When tetragonal Cs<sub>2</sub>VBr<sub>4</sub> (I4/mmm, tetragonal) is calculated with r²SCAN+U+rVV10, the m<sub>e</sub>* is 1.50 m_0.
When orthorhombic Al<sub>3</sub>O<sub>3</sub>N (Pnma, orthorhombic) is calculated with r²SCAN shifted to the HSE06 gap, the n(0) is 1.80, the electronic dielectric constant is 3.23, the RI at 589 nm is 1.81, the Δn(λ → ∞) is 0.010, the birefringence (λ = 589 nm) is 0.010 and the V<sub>d</sub> is 67.